Formula	Space group	System	Theory	Remark	Result
ZnAl3(010)	C2/m	8.4 Å film	PET-OMat-S (machine-learned potential)	-	surface energy 0.9 J/m2
Ba2PtSi	Amm2	Cs substituting for Ba (next to 6 Ba, 3 Pt and 4 Si), 1 in 16	hybrid DFT (HSE06)	-	density of states within about 0.4 eV of the Fermi level 0.427 states/eV per atom
CuBi3O6	P2/m	neutral Cu vacancy, 40-atom cell, from the pure elements	hybrid DFT (HSE06)	doubtful: it includes the strain energy of another functional's geometry	formation energy 3.3 eV
TiSn2S4Te2	Cm	-	rVV10	-	calculated band gap 0.0 eV